Sc3N2 [R-3m]
functional: r²SCAN
density of states within about 0.2 eV of the Fermi energy: 0.570 states/eV per atom
isotropically averaged Drude plasma energy: 2.899 eV
ħω_p,ab: 3.371 eV
c-axis unscreened plasma energy: 1.575 eV
⟨ρλ⟩ (orientational average): 17.56 10⁻¹⁶ Ω m²
basal-plane ρλ: 12.84 10⁻¹⁶ Ω m²

erbium oxysulfide (Er2O2S) [P-3m1]
functional: GGA-PBEsol
highest spin moment of any atom: 2.841 μB

In2CdF4 [I4/mmm]
functional: vdW-DF2
bulk modulus K: 20 GPa

HgPb3S3Te [Pmm2]
functional: GGA-PBEsol
cell volume per atom: 27.1 Å^3/atom

Ba2Zn [I4/mcm]
functional: GGA-PBEsol
density of states within about 0.2 eV of the Fermi energy: 1.121 states/eV per atom
VRH shear modulus G: 7.25 GPa
E_VRH: 18.93 GPa
C11: 30.78 GPa
C12: 10.84 GPa
C13: 8.26 GPa

ordered Cs0.5Rb0.5AuClF2 [Cm]
functional: GGA-PBEsol
calculated bandgap energy: 1.27 eV

Zr2Lu2O7 [C2/m]
functional: r²SCAN
remark: doubtful
b: 9.275 angstrom

AgAlSeTe [Cc]
functional: DFT-LDA
formation energy per atom: -0.43 eV atom⁻¹

bct silicon [I4/mmm], at p = 2 GPa
functional: GW (G₀W₀@r2SCAN)
calculated direct band gap: 0.979 eV
observed: Si (Fd-3m) at ambient pressure: smallest direct gap = 3.4 eV (300 K)

V2ScMgN [P4/mmm]
functional: r2SCAN+SOC
formation energy per atom: -0.53 eV atom⁻¹

Al5PtMoTi [Pmm2]
functional: GGA-PBEsol
elastic-constant Debye temperature TD: 469.0 K

Sc3Pt2Al [Immm], -1% biaxial strain in the (001) plane
functional: HSE
cell volume per atom: 18.7 Å^3/atom